Simulation summary

1. B8 Bi1 Hf4 Ta2 Tl1 (C2/c, monoclinic): r2SCAN elongation of the equilibrium shape 1.13, flatness of the equilibrium shape 8.54, share of the equilibrium shape on its main form of face 83 %, mean surface energy of the equilibrium shape 0.56 J/m², sphericity of the equilibrium shape 0.46
2. Bi1 Cs1 Li2 (R-3m, rhombohedral): r2SCAN+rVV10 elongation of the equilibrium shape 1, flatness of the equilibrium shape 1.22, share of the equilibrium shape on its main form of face 43 %, mean surface energy of the equilibrium shape 0.36 J/m², formation energy of a 5 nm particle -0.516 eV per atom, sphericity of the equilibrium shape 0.93
3. La2 Ni4 Sc1 Th1 (Pm, monoclinic): r2SCAN elongation of the equilibrium shape 1.03, flatness of the equilibrium shape 1.2, share of the equilibrium shape on its main form of face 14 %, mean surface energy of the equilibrium shape 1.15 J/m², formation energy of a 5 nm particle -0.162 eV per atom, sphericity of the equilibrium shape 0.94
4. Hf3 Mg1 N4 (P6<sub>3</sub>/mmc, hexagonal): r2SCAN elongation of the equilibrium shape 1.11, flatness of the equilibrium shape 1, share of the equilibrium shape on its main form of face 39 %, mean surface energy of the equilibrium shape 2.06 J/m², formation energy of a 5 nm particle -1.621 eV per atom, sphericity of the equilibrium shape 0.95